Calculated properties

1. low-density amorphous structure of InGaZnO₄ at 4.75 grams per cubic centimetre, In atom (neighbours O at 2.09, 2.16, 2.19 and 2.27 Å; H at 1.79 Å; nearest metal Ga at 2.99 Å; 1.79 Å from the defect) at an O vacancy holding two H (charge 0; as two H on metals; the missing O was bonded to 2 In, 1 Ga and 1 Zn; nearest metals In at 2.0 Å, Ga at 2.3 Å, In at 2.5 Å, Zn at 2.5 Å and Zn at 3.4 Å): LAK on r2SCAN geometries (remark: such values missed their lab check, which had only other elements; a learned potential made the glass) ¹¹⁵In C_Q 189 MHz, EFG asymmetry parameter η 0.74